We ran DFT (PBEsol) on tetragonal RbMnSe2 (100) (#119) (7.9 Å thick) and found that its average nearest-neighbor distance is 2.634 angstrom, its film thickness measured between the outermost atomic centers is 7.187 angstrom and its shortest interatomic distance is 2.266 angstrom.
We ran r2SCAN meta-GGA on Ir replacing Rh (Ir_Rh) in monoclinic RhTaO4 (#13) (1 out of 4) and found that its calculated largest eigenvalue gap in the neighborhood of the Fermi level is 0.829 eV and its calculated energy separation between the highest filled and lowest empty states is 0.829 eV.